Calculated properties

freestanding Hf₀.₅Zr₀.₅O₂ membrane with (100) faces and 6 cation layers, derived from the polar oIII polymorph (Pca2_1), polar axis c, Hf and Zr in alternate planes, 1×2 cell, bare, doped with 1 Ti for Hf per 51 Å² cell, dopants in the outermost cation layer at the face with the lower vacuum level before doping / PBEsol on r2SCAN+rVV10 geometries (remark: not checked against measurements) / solution energy (taking up rutile TiO2 and giving off monoclinic HfO2): -0.805 eV per Ti / change on doping in the vacuum-level step (face with the higher vacuum level before doping minus face with the lower vacuum level before doping): -0.76 eV